Within RPBE//rev-vdW-DF2, Ir(CH2CHCH2)* → Ir* + CH2CHCH2* on the Ir(111) surface is found to have a barrier height from the adsorbed reactant to the transition state of 1.60 eV.
Within r²SCAN+rVV10//rev-vdW-DF2, SiBr2I2(ads) → SiBrI2(ads) + Br(ads) on Si-terminated tetragonal WSi2(112) (remark: the same calculation in rev-vdW-DF2 missed its lab check; an adsorbate has partly split; a pose with a barely broken bond is lower) is found to have a barrier height from the adsorbed reactant to the transition state of 0.22 eV.
the splitting of SiCl3CH3* into CH3* and SiCl3* on the NbSi2(10-12) surface with silicon as the outermost layer was studied in optB88-vdW//rev-vdW-DF2 (remark: the same calculation in rev-vdW-DF2 missed its lab check; a lower path, on which other bonds change too, may exist; only an estimate, as no saddle converged), where its barrier height from the adsorbed reactant to the transition state equals 1.56 eV and its saddle-point energy with respect to the gaseous reactant equals 1.02 eV.
Within RPBE//rev-vdW-DF2, Al(CH3)3Cl* → Al(CH3)2Cl* + CH3* on Al-terminated θ-CuAl2(001) (remark: the saddle has no imaginary mode on a rigid slab; an earlier saddle may be higher) is found to have a barrier height from the adsorbed reactant to the transition state of 0.49 eV.
the elementary step Al(CH3CH(CH2)CH3)(Cp)* → Al(Cp)* + CH3CH(CH2)CH3* on the Al/Co termination of CoAl(110) was studied in RPBE//rev-vdW-DF2 (remark: the program warned about an electronic state; a much lower path may exist), where its barrier height from the adsorbed reactant to the transition state equals 1.24 eV.
the reaction CH2CHO* → CH2CO* + H* on Ru(0001) was studied in optB88-vdW//rev-vdW-DF2 (remark: the same calculation in rev-vdW-DF2 missed its lab check), where its barrier height from the adsorbed reactant to the transition state equals 0.26 eV.
the reaction Me-amd* → CH3NC(CH3)NCH2* + H* on Al-terminated RuAl(100) (Me-amd: N,N'-dimethylacetamidinate) was studied in rev-vdW-DF2 (remark: this method missed its lab check), where its barrier height from the adsorbed reactant to the transition state equals 1.59 eV.
Within optB88-vdW//rev-vdW-DF2, the reaction AlHF2* → AlF2* + H* on Al/Ni-terminated NiAl(110) (remark: the same calculation in rev-vdW-DF2 missed its lab check) is found to have a barrier height from the adsorbed reactant to the transition state of 0.07 eV and a saddle-point energy with respect to the gaseous reactant of -1.78 eV.
the reaction Al(acac)Cl2* → AlCl2* + acac* on Al/Ir-terminated IrAl(110) (acac: acetylacetonate) was studied in r²SCAN+rVV10//rev-vdW-DF2 (remark: the same calculation in rev-vdW-DF2 missed its lab check), where its barrier height from the adsorbed reactant to the transition state equals 1.04 eV and its saddle-point energy with respect to the gaseous reactant equals -1.11 eV.
Within r²SCAN+rVV10//rev-vdW-DF2, CH3O* → HCHO* + H* on the Mo/Si-terminated (110) surface of tetragonal MoSi2 (remark: the same calculation in rev-vdW-DF2 missed its lab check) is found to have a barrier height from the adsorbed reactant to the transition state of 1.04 eV.
the reaction Rh(Cp)* → Rh(cyclo[CCHCHCHCH])* + H* on Al/Rh-terminated RhAl(110) was studied in r²SCAN+rVV10//rev-vdW-DF2 (remark: the same calculation in rev-vdW-DF2 missed its lab check), where its barrier height from the adsorbed reactant to the transition state equals 1.36 eV.
the reaction ZrCp2* → Zr(cyclo[CCHCHCHCH])(Cp)* + H* on Si-terminated ZrSi2(021) (axes c < a < b) was studied in r²SCAN+rVV10//rev-vdW-DF2 (remark: the same calculation in rev-vdW-DF2 missed its lab check), where its barrier height from the adsorbed reactant to the transition state equals 0.50 eV.
the reaction CH3C(CH3)(O)N* → CH3C(CH3)O* + N* on Cu(111) was studied in rev-vdW-DF2 (remark: this method missed its lab check; the top lies below the separated reactants or products), where its barrier height from the adsorbed reactant to the transition state equals 0.73 eV.
Si2Cl6* → SiCl2SiCl3* + Cl* on the Si-terminated CoSi2(111) surface was studied in optB88-vdW//rev-vdW-DF2 (remark: the same calculation in rev-vdW-DF2 missed its lab check), where its barrier height from the adsorbed reactant to the transition state equals 0.93 eV and its saddle-point energy with respect to the gaseous reactant equals 0.28 eV.
Within RPBE//rev-vdW-DF2, the reaction WCl3* → WCl2* + Cl* on W(110) (remark: the barrier may be far too high, as the path may not begin at the reactant's lowest pose; further bonds break past the saddle) is found to have a barrier height from the adsorbed reactant to the transition state of 0.73 eV.
Within rev-vdW-DF2, CNH2* -> CNH* + H* on IrSi(011) with Si termination, in the b < a < c setting (remark: this method missed its lab check) is found to have a barrier height from the adsorbed reactant to the transition state of 1.11 eV.
Within optB88-vdW//rev-vdW-DF2, Al(CH3)F(a) → Al(CH3)(a) + F(a) on the Rh(211) facet (remark: the same calculation in rev-vdW-DF2 missed its lab check) is found to have a barrier height from the adsorbed reactant to the transition state of 0.73 eV.
CHC* → CH* + C* on N/Ti-terminated TiN(100) was studied in rev-vdW-DF2 (remark: this method missed its lab check), where its barrier height from the adsorbed reactant to the transition state equals 1.92 eV.
MoBr4_ads → MoBr3_ads + Br_ads on silicon-terminated Mo3Si(110) was studied in optB88-vdW//rev-vdW-DF2 (remark: the same calculation in rev-vdW-DF2 missed its lab check; it probably has a faster way to split), where its barrier height from the adsorbed reactant to the transition state equals 0.23 eV and its saddle-point energy with respect to the gaseous reactant equals -3.29 eV.
scission of AlBrI2* into AlBrI* and I* on γ-TiAl(110) terminated by Al was studied in rev-vdW-DF2 (remark: this method missed its lab check; the saddle is mainly another motion than the bond's breaking), where its barrier height from the adsorbed reactant to the transition state equals 0.02 eV and its saddle-point energy with respect to the gaseous reactant equals -2.23 eV.
NH3(a) → NH2(a) + H(a) on the Mo(111) facet was studied in optB88-vdW//rev-vdW-DF2 (remark: the same calculation in rev-vdW-DF2 missed its lab check), where its barrier height from the adsorbed reactant to the transition state equals 0.84 eV and its saddle-point energy with respect to the gaseous reactant equals -0.26 eV.
the reaction (Cp)* → cyclo[CCHCHCHCH]* + H* on Co(0001) was studied in rev-vdW-DF2 (remark: this method missed its lab check), where its barrier height from the adsorbed reactant to the transition state equals 1.12 eV.
the dissociation step COH(ad) → OH(ad) + C(ad) on δ-Ni2Si(100) with nickel termination (unit cell with b < a < c) was studied in r²SCAN+rVV10//rev-vdW-DF2 (remark: the same calculation in rev-vdW-DF2 missed its lab check), where its barrier height from the adsorbed reactant to the transition state equals 1.06 eV.
Within rev-vdW-DF2, the reaction AlH(CH3)I* → AlH(CH3)* + I* on Al-terminated Al3Ti(110) (remark: this method missed its lab check) is found to have a barrier height from the adsorbed reactant to the transition state of 0.07 eV and a saddle-point energy with respect to the gaseous reactant of -1.86 eV.